First-principles data

ThZrTiO6 (space group Cm) / HSE06 hybrid DFT / calculated band gap: 4.96 eV
tetragonal TaW2Mo5 (space group I4/mmm) / GGA-PBEsol / volume: 15.6 Å³/atom
monoclinic InSbSe (space group Pm) / rev-vdW-DF2 / electron effective mass: 0.49 m_e
monoclinic GaS (space group C2/m), freestanding sheet, layer number N = 1 / GLLB-SC / electron effective mass: 0.35 m_e
(100)-oriented tetragonal Al2BP2As surface (space group I-4m2), t_film = 5.5 Å / r2SCAN+D4+SOC / surface energy: 1.12 J/m2
trigonal Np2TaRh9 (space group P-3m1) / MACE-MPA-0 (machine-learned potential) / transverse speed of sound in a polycrystal: 2.457 km/s / elastic Debye temperature: 326.9 K
In2GaAsSb2 (space group P-4m2), neutral Ga-on-In antisite (site 1 of 2), 24-atom cell, from the pure elements / GGA-PBEsol / formation energy: -0.07 eV
epsilon-Fe5Al8, Sb substituting for Al (12-fold site), sublattice concentration 1/16 / PBEsol+DMFT / largest lasting moment of a d shell in the paramagnet: 1.125 μB / largest instantaneous moment of a d shell: 1.974 μB
Pd8GaGe2 (space group Immm) / PET-OMAD-S (machine-learned potential) / bulk modulus: 167 GPa
cubic Ba2TiSnO6 (space group Fm-3m), N substituting for O, sublattice concentration 1/24 / HLE17 (remark: doubtful: the run may have ended in a false, metastable or unconverged electronic or spin state) / calculated gap between filled and empty levels: 0.000 eV
HfCrFeAl (space group F-43m), (110) surface, 6.5 Å film / GGA-PBEsol / largest spin moment on one atom: 2.920 μB
orthorhombic TaCoSi (space group Pnma), neutral Co antisite on the Si site, relative to the pure elements, supercell of 24 atoms / HSE06 hybrid DFT (remark: doubtful: it includes the strain energy of another functional's geometry) / formation energy: 3.55 eV